{"formula": "Pd5 Ru1", "sg": "P-62m, no. 189", "case": "-1.5% [11-20] uniaxial strain", "xc": "MACE-MPA-0 (machine-learned potential)", "lowest optical phonon at the zone centre (negative if imaginary) [cm⁻¹]": 72.81}
{"formula": "C1 Na1 O1 P1", "sg": "R-3, no. 148", "xc": "r²SCAN", "lowest optical phonon at the zone centre (negative if imaginary) [cm⁻¹]": 53.39, "mean electronic relative permittivity": 2.783, "long-wavelength refractive index (mean over directions)": 1.668, "birefringence (extraordinary less ordinary index)": -0.004}
{"formula": "Co9 Ta2 Ti1", "sg": "P-3m1, no. 164", "case": "(0001)-plane biaxial strain: +3%", "xc": "PET-MAD-S 1.6 (machine-learned potential)", "lowest optical phonon at the zone centre (negative if imaginary) [cm⁻¹]": 101.7}
{"formula": "Pt8 Zr1", "sg": "I4/mmm, no. 139", "xc": "GGA-PBEsol", "lowest optical phonon at the zone centre (negative if imaginary) [cm⁻¹]": 94.71}
{"formula": "Cr2 N1", "sg": "P63/mmc, no. 194", "xc": "r²SCAN", "lowest optical phonon at the zone centre (negative if imaginary) [cm⁻¹]": -68.74}
{"formula": "Ca4 Cl1 I1 N2", "sg": "P-6m2, no. 187", "case": "-1% [11-20] uniaxial strain", "xc": "PET-OMat-S (machine-learned potential)", "lowest optical phonon at the zone centre (negative if imaginary) [cm⁻¹]": 60.54}
{"formula": "Mn1 O1 Sn3", "sg": "Pm-3m, no. 221", "xc": "GGA-PBEsol", "lowest optical phonon at the zone centre (negative if imaginary) [cm⁻¹]": -55.42}
{"formula": "Ag1 Ti1", "sg": "Pmma, no. 51", "xc": "r²SCAN", "lowest optical phonon at the zone centre (negative if imaginary) [cm⁻¹]": 90.21}